Simulation summary

Compound & Space group & Theory & Remark & Calculated band gap [eV] \\
\hline
I$_2$Te & No. 141 & r2SCAN+rVV10 & - & 0.00 \\
NbTe$_8$V$_7$ & No. 12 & DFT-HSE06 & - & 0.86 \\
Fe$_2$NiO$_4$ & No. 12 & DFT-HSE06 & - & 2.52 \\
O$_6$SbY$_3$ & No. 199 & DFT-r2SCAN & - & 2.79 \\
ClLiO$_4$ & No. 62 & DFT-HSE06 & - & 8.35 \\
B24C3O2 & Cm & DFT-HSE06 & - & 3.61 \\
K$_2$Mo$_3$Na$_2$O$_{12}$V & No. 9 & DFT-HSE06 & - & 1.96 \\
S$_6$ScTm$_3$ & No. 22 & DFT-HSE06 & 4f levels left out & 2.48 \\
NbTe$_4$W & No. 2 & DFT-r2SCAN & - & 0.00 \\
In7Si & Fm-3m & DFT-r2SCAN & - & 0.00 \\
Ba5TeS4 & R-3m & DFT-HSE06 & - & 2.20 \\
Ag2Zn3O4 & P-42m & DFT-r2SCAN & - & 0.27 \\
CoSc2VN4 & P-1 & DFT-HSE06 & - & 1.79 \\
Mo$_5$O$_{12}$ & No. 60 & r2SCAN+U & - & 2.40 \\
CuO$_3$V & No. 161 & DFT-r2SCAN & - & 0.64 \\
LiY4Co3C4 & Fmmm & DFT-r2SCAN & - & 0.00 \\